1. Sr₂CoRuO₆ (C2/m, monoclinic): r²SCAN+U electric field gradient (EFG) V_zz at strontium nuclei -1.97 ×10²¹ V/m², asymmetry parameter η of the Sr EFG tensor 0.71, Sr quadrupolar coupling magnitude 14.6 MHz, position of the highest-frequency peak in the strontium NQR spectrum 2.32 MHz, electric field gradient (EFG) V_zz at cobalt nuclei 11.9 ×10²¹ V/m², asymmetry parameter η of the Co EFG tensor 0.08
2. Ba₂Au₂Bi₃ (C2/m, monoclinic): r²SCAN+rVV10 interband contribution to ε_2 at 3 eV 13, interband contribution to ε_2 at 5 eV 6.7
3. BaPb₂F₆ (C2/m, monoclinic): r²SCAN shifted to the HSE06 gap n (λ = 589 nm, E at 8° to c) 1.62, index of refraction along b at a wavelength of 589 nm 1.63, refractive index n for 589 nm light polarised nearly normal to the b–c plane 1.64
4. Mg3RuPd2Ga3 (P-62m): r2SCAN meta-GGA density of states at the Fermi level 0.32 per eV per atom
5. Y₃ScAu₂ (Pmc2₁, orthorhombic): r2SCAN meta-GGA mean Bader basin volume V_Bader of Y 17.9 Å³, mean Bader basin volume V_Bader of Sc 15.2 Å³, mean Bader basin volume V_Bader of Au 41.1 Å³
6. FeAuBr₄ (P-42c, tetragonal): HSE06 hybrid DFT size of the largest magnetic moment inside any iron atomic sphere 3.91 Bohr magnetons, size of the largest magnetic moment inside any bromine atomic sphere 0.12 Bohr magnetons
7. Ru₂AlSb (Fm-3m, cubic), recoil-free γ-ray resonance absorption by antimony-121: r2SCAN meta-GGA chemical isomer shift of antimony with respect to InSb 2.92 mm/s, electric quadrupole interaction parameter eQV_zz for antimony 0.00 mm/s
8. Cs2BaTa2O7 (I4/mmm): r2SCAN meta-GGA ab-plane hole mass 2.2 mₑ